With transition-state theory on ωB97M-V//r2SCAN+rVV10, we obtain for the reaction O-SiH2(NHtBu)* + H2O → O-SiH2(OH)* + tBuNH2 (co-reactant's ligand exchange; following O-H* + SiH2(NHtBu)2 → O-SiH2(NHtBu)* + tBuNH2; the grafted Si is bonded to one O of the surface) on OH-terminated amorphous InGaZnO4 (6.9 OH/nm²) (in-plane supercell area 1.16 nm²) (remark: r2SCAN+rVV10 missed its lab check on barriers; one patch of a glass that a learned potential made) a log10(rate/s⁻¹) per free site from the gas at 1 Torr, 100 °C of 1.9, a log10(rate/s⁻¹) per free site from the gas at 1 Torr, 200 °C of 1.8, a log10(rate/s⁻¹) per free site from the gas at 1 Torr, 300 °C of 1.7, a log10(rate/s⁻¹) per free site from the gas at 1 Torr, 400 °C of 1.6, a log10[k(100 °C)/s⁻¹], starting from the adsorbed state of 5.2 and a log10[k(200 °C)/s⁻¹], starting from the adsorbed state of 6.7.
Calculations on the reaction Mo(PhEt)(PhEt·H)* + H2 → MoH(PhEt)* + PhEt·H2 on amorphous SiO2 with 4.1 OH per nm², carrying the product of O-H* + Mo(PhEt)2 → O-Mo(PhEt)(PhEt·H)* (10 Pa gas pressure, 1.45 nm² cell) with transition-state theory on r2SCAN+rVV10 (remark: not checked against measurements; a lower path may exist; one patch of a glass that a learned potential made; the precursor's own reaction is doubtful; the slab has a lower form; with estimated vibrations) yield a log10 of the net turnover frequency in s⁻¹ at 150 °C, neglecting competing reactions of -12.6, a log10 of the net turnover frequency in s⁻¹ at 250 °C, neglecting competing reactions of -8.7, a log10 of the net turnover frequency in s⁻¹ at 350 °C, neglecting competing reactions of -6.1 and a log10 of the net turnover frequency in s⁻¹ at 450 °C, neglecting competing reactions of -4.2.
Calculations on the aqueous conversion of [Ce(NH3)(OH)(H2O)7]³⁺ (capped square antiprismatic, singlet) to [Ce(NH3)(OH)(H2O)5]³⁺ (capped trigonal prismatic, singlet) (balanced with H2O(l)) with r2SCAN-D4/SMD//B3LYP-D4 with no outer waters (remark: not checked against measurements) yield a standard free energy change ΔG° at 25 °C of 5.7 kJ/mol.
Calculations on the loss of SiH3 from Rh(SiH3)(CO)3 to give Rh(CO)3 in the gas phase with B2GP-PLYP-D3(BJ)//ωB97X-D3(BJ) (remark: not checked against measurements) yield a ΔE_diss(0 K) of 2.96 eV.
With ωB97M-V without VV10//ωB97X-D3(BJ), we obtain for gaseous c-C4H2F6 (name: 1,1,2,2,3,3-hexafluorocyclobutane) an electric dipole moment of 2.24 D and an isotropic static electronic polarizability of 7.63 Å^3.
With HSE06, we obtain for B_S defect in a free-standing 1T-HfS2 monolayer (remark: the spin is unsure; such sites, shapes and spins missed their lab check) a μ_spin, net, at charge -1 of 0.0 Bohr magnetons.
Calculations on substitutional Mo on the Te sublattice next to an adjacent V_Te in the same Te sublayer of unsupported monolayer 2H-MoTe2 with r2SCAN+rVV10 (remark: the same atoms are lower as another defect; not checked against measurements) yield a formation energy when neutral (from bcc Mo and solid Te) of 6.17 eV, a formation energy in charge state 0 with the chemical potentials at the Mo-rich limit of 5.50 eV and a formation energy in charge state 0 with the chemical potentials at the Te-rich limit of 6.83 eV.
Calculations on CCCHCHCHO* → CCCHCCHO* + H* on Cu(111) with harmonic transition-state theory on RPBE//rev-vdW-DF2 yield a log10 of the forward rate constant in s⁻¹ at 200 °C of -0.7, a log10 of the forward rate constant in s⁻¹ at 300 °C of 1.6, a log10 of the forward rate constant in s⁻¹ at 400 °C of 3.2 and a log10 of the reverse rate constant in s⁻¹ at 300 °C, per site at unit coverages of 7.2.
Calculations on Sc on C's site in C in Fd-3m with r2SCAN with HSE06 band edges (remark: such peaks were too low in GaN; this method missed its lab check on levels) yield a luminescence band maximum for radiative capture of an electron by the defect with charge 0 of 2.83 eV.
With rev-vdW-DF2, we obtain for the band of the Si-H stretch of SiH bonded to four Si (one mode per cell) at the reacting site after the step SiH3CH3(g) → SiH2CH3* + H* (at an adatom and the nearest rest atom (bare Si and bare Si)) on clean Si(111)-2×2 with adatoms (1.5 nm² per periodic cell) (remark: the product may have lower forms) an average length of the stretching bonds of 1.512 Å.
Calculations on the (V(Sc)–V(O)) defect complex in bixbyite scandium sesquioxide (Sc site (6 × O, 2.08–2.16 Å), q = -1) with r2SCAN yield a ⟨q_Bader⟩ over 2 O atoms at 2.3 Å from the defect centre of -1.33 e, a q_Bader(Sc) for one atom 2.7 Å from the defect center of 2.01 e, a q_Bader(O) for one atom 2.8 Å from the defect center of -1.31 e, a q_Bader(O) for one atom 2.9 Å from the defect center of -1.30 e, a ⟨q_Bader⟩ over 2 Sc atoms at 3.1 Å from the defect centre of 2.03 e and a q_Bader(O) for one atom 3.2 Å from the defect center of -1.41 e.
With LDA on PBEsol geometries, we obtain for Ta48Si12N40 with an amorphous structure (prepared by the melt-quenching technique) (remark: a learned potential made the glass) a DOS at the Fermi level of 0.36 states/(eV atom).
With LAK ΔSCF on r2SCAN geometries, we obtain for an O atom (neighbours Ga at 1.83 Å (which has 4 O), In at 2.18 Å (5 O), In at 2.21 Å (5 O); 2.43 Å from the defect) at interstitial H (charge -1; as H on metal; nearest metals Ga at 1.6 Å, In at 2.5 Å, In at 2.7 Å, Ga at 3.2 Å and Ga at 3.3 Å) in amorphous indium gallium zinc oxide with an atomic ratio of In:Ga:Zn = 3:2:1 (remark: not checked against measurements; a learned potential made the glass; usually not the lowest form at this charge; includes a lasting rearrangement of the glass; without the cell's charged background, about 0.2 eV higher per unit of positive charge) a XPS chemical shift ΔE_b of the O 1s level relative to its mean in the defect-free film of 0.03 eV.
With rev-vdW-DF2//r2SCAN+rVV10, we obtain for HfCp(NMe2)3 adsorbed on hydroxylated monoclinic ZrO2(-111), with 4.5 bridging OH per nm² (coverage 0.75 per nm², intact) (remark: not checked against measurements; at best metastable, as a reacted form is lower in r2SCAN+rVV10) an E_ads (negative for stable adsorption) of -0.92 eV.
With r2SCAN-D4/SMD//B3LYP-D4, we obtain for the aqueous cleavage of the Si-Si bond of Si(BH3⁻)(SiH3)(OH)-SiH3 (a cluster model of silicon with boron) by HF2⁻ (microsolvated by 3 additional H2O, c(etchant) = 1 mol/L, direct path without an adduct) (remark: this method missed its lab check; continuum solvation is poor at so high a charge) a free energy of the pre-reaction complex with respect to the isolated reactants at 25 °C of 17.6 kJ/mol, a free energy ΔG at 25 °C of the first activated complex, in which Si-F forms as Si-Si breaks, taking the separated reactants as zero of 88.4 kJ/mol, a Gibbs free energy of the intermediate (bond cleaved, new group on the central atom) relative to the separated reactants at 25 °C of 57.0 kJ/mol, a Gibbs free energy change from the isolated reactants to the second transition state (involving 3 H transfers) at 25 °C of 50.0 kJ/mol and a free energy of the product complex with respect to the isolated reactants at 25 °C of -66.9 kJ/mol.
Calculations on gaseous BH(NHMe)2 (name: bis(methylamino)borane) with binary-encounter-Bethe (BEB) theory on Hartree-Fock orbitals with an ωB97M-V threshold (remark: not checked against measurements) yield a total electron-impact ionization cross section at 70 eV of 12.4 Å², a total electron-impact ionization cross section at 100 eV of 12.1 Å², a total electron-impact ionization cross section at 200 eV of 9.69 Å², a total electron-impact ionization cross section at 500 eV of 5.71 Å² and a total electron-impact ionization cross section at 1000 eV of 3.47 Å².